First-principles data

With PBEsol, we obtain for ordered Ga₀.₅Al₀.₅As₀.₅Sb₀.₅ (R3m) (biaxial ε∥ = -3%, (0001) plane) an elastic strain energy of 21.27 meV atom⁻¹ and a mean in-plane normal stress in the tension-positive convention of -4.544 GPa.

Calculations on cubic gallium arsenide ((001) biaxial strain, ε∥ = +1.5%, ε⊥ = 0) with Tersoff (force field) yield an elastic strain energy of 5.258 meV atom⁻¹ and a mean in-plane normal stress in the tension-positive convention of 2.404 GPa.

With PBE+D3(BJ), we obtain for ordered WS₀.₇₅Se₁.₂₅ (Cm) (under uniaxial strain of +3% in the [010] direction, other dimensions fixed) an elastic strain energy of 10.42 meV atom⁻¹ and a σ (uniaxial, tension positive) of 5.852 GPa.

Calculations on the Ba-Bi compound Ba₅Bi₃ (P6₃/mcm) (under uniaxial strain of +2% in the [1-100] direction, other dimensions fixed) with PET-OMat-S (machine-learned potential) yield an elastic strain energy of 2.774 meV atom⁻¹ and a σ (uniaxial, tension positive) of 0.932 GPa.

Calculations on a sheet of Hf2S2SeTe (-2.4% biaxial strain in its plane) with SevenNet-l3i5 (machine-learned potential) yield an elastic strain energy of 10.73 meV atom⁻¹ and an average in-plane stress (tensile positive) of -1.830 N/m.

With PBEsol, we obtain for ordered Sc₀.₅Al₀.₅N (C2/m) (-1% axial strain in the [001] direction) an elastic strain energy of 1.180 meV atom⁻¹ and a σ (uniaxial, tension positive) of -3.899 GPa.

With PET-MAD-S 1.6 (machine-learned potential), we obtain for MnNi2Ge2 (Cmcm) (-3% biaxial strain in the (100) plane, other dimensions held) (remark: doubtful) an elastic strain energy of 23.04 meV atom⁻¹ and a mean in-plane normal stress in the tension-positive convention of -8.855 GPa.

With SevenNet-l3i5 (machine-learned potential), we obtain for hexagonal molybdenum phosphide (biaxial ε∥ = +1%, (10-10) plane) an elastic strain energy of 2.994 meV atom⁻¹ and a mean in-plane normal stress in the tension-positive convention of 3.258 GPa.

Calculations on the scandium gallium nitride Sc₂GaN₃ (I4/mmm) (-2.4% axial strain in the [001] direction) with PET-OMat-S (machine-learned potential) yield an elastic strain energy of 5.341 meV atom⁻¹ and a σ (uniaxial, tension positive) of -6.651 GPa.

With PET-OMAD-S (machine-learned potential), we obtain for anti-NiAs-type niobium nitride (under uniaxial strain of +2% in the [0001] direction, other dimensions fixed) an elastic strain energy of 6.714 meV atom⁻¹ and a σ (uniaxial, tension positive) of 10.54 GPa.

With GFN1-xTB (tight binding), we obtain for tungsten disulfide (P6₃/mmc) (biaxial ε∥ = -0.8%, (0001) plane) an elastic strain energy of 1.666 meV atom⁻¹ and a mean in-plane normal stress in the tension-positive convention of -1.970 GPa.

With r2SCAN, we obtain for Heusler TiFe2Sn (Fm-3m) (-0.8% biaxial strain in the (001) plane) an elastic strain energy of 2.442 meV atom⁻¹ and a mean in-plane normal stress in the tension-positive convention of -3.385 GPa.

Calculations on Cd₃SeTe₂ (I-4m2) (biaxial ε∥ = +0.8%, (001) plane) with bond-order (force field) yield an elastic strain energy of 0.686 meV atom⁻¹ and a mean in-plane normal stress in the tension-positive convention of 0.430 GPa.

With PET-OMat-S (machine-learned potential), we obtain for the indium aluminum nitride InAl₂N₃ (Cmc2₁) ((001) biaxial strain, ε∥ = +2%, ε⊥ = 0) an elastic strain energy of 12.23 meV atom⁻¹ and a mean in-plane normal stress in the tension-positive convention of 7.680 GPa.

Calculations on the Mo-Pb compound MoPb₂ (P6₄22) (-2.25% axial strain in the [1-100] direction) with PBE yield an elastic strain energy of 3.536 meV atom⁻¹ and a σ (uniaxial, tension positive) of -2.370 GPa.

With PET-OMat-S+D3(BJ) (machine-learned potential), we obtain for WSTe (P-6m2) (+2% axial strain in the [1-100] direction) an elastic strain energy of 4.380 meV atom⁻¹ and a σ (uniaxial, tension positive) of 3.304 GPa.